Calculated properties

## ZnCu2Ni (C2/m)
r²SCAN results
average partial charge on nickel by Bader partitioning: -0.17 e
average partial charge on copper by Bader partitioning: -0.02 e
average partial charge on zinc by Bader partitioning: 0.22 e

## Ga2ScLa (Fm-3m)
r²SCAN results
average QTAIM atomic volume of La: 23.0 Å^3
average QTAIM atomic volume of Sc: 13.8 Å^3
average QTAIM atomic volume of Ga: 27.3 Å^3

## CaLaCrMoO6 (Pc)
r²SCAN+U results
elastic stiffness constant C46: -2.6 GPa

## In2Zn2Mg2Sr (R-3m)
r²SCAN results
elastic stiffness constant C11: 107 GPa
elastic stiffness constant C12: 30.6 GPa
elastic stiffness constant C13: 14.5 GPa
elastic stiffness constant C33: 74.6 GPa
elastic stiffness constant C44: 27.4 GPa
elastic stiffness constant C14: 3.5 GPa